First-principles data

At the r2SCAN with HSE06 band edges level, Si vacancy in Cu2HgSiSe4 (Pmn21) (remark: further charges may be stable) shows a trap level E_t − E_v (2+/0) of 0.20 eV and a trap depth E_c − E_t (2+/0) of 0.84 eV.

According to HSE06, a chlorine dopant on an oxygen site in La2O2(O2) (No. 12) (Wyck. 4i, x/a = 0.43, y/b = 0, z/c = 0.57) has a trap level E_t − E_v (1+/1-) of 1.86 eV and a trap depth E_c − E_t (1+/1-) of 3.42 eV.

At the r2SCAN+rVV10 with HSE06 band edges level, an antimony dopant on a germanium site in δ-germanium disulphide shows a trap level E_t − E_v (1+/0) of 1.71 eV, a trap depth E_c − E_t (1+/0) of 1.65 eV, a trap level E_t − E_v (0/1-) of 2.00 eV and a trap depth E_c − E_t (0/1-) of 1.36 eV.

According to HSE06, F on O's site in Al2Ge2O7 (C2/c) (site 4e at 0 0.67 0.25) has a trap level E_t − E_v (1+/1-) of 3.91 eV and a trap depth E_c − E_t (1+/1-) of 1.71 eV.

At the r2SCAN with HSE06 band edges level, a fluorine dopant on an oxygen site in strontium gallate (No. 14) (Wyck. 4e, frac. coords [0.23, 0.75, 0.29]) shows a trap level E_t − E_v (1+/1-) of 4.45 eV and a trap depth E_c − E_t (1+/1-) of 0.48 eV.

At the DD-RSH-CAM level, a selenium vacancy in CdBeSe2 (No. 33) (site at 0.11 0.15 0.6, multiplicity 4, Wyckoff letter a) shows a trap level E_t − E_v (2+/0) of 1.66 eV and a trap depth E_c − E_t (2+/0) of 1.64 eV.

According to HSE06, a boron–magnesium defect pair (B_Si–Mg_Si) in alpha-quartz silicon(IV) oxide (remark: B_Si–Mg_Si(-3) may not be converged) has a trap level E_t − E_v (2-/3-) of 5.20 eV and a trap depth E_c − E_t (2-/3-) of 2.58 eV.

At the HSE06 level, Ti vacancy in tetragonal PbTiO3 (P4mm) shows a trap level E_t − E_v (0/1-) of 0.49 eV and a trap depth E_c − E_t (0/1-) of 2.63 eV.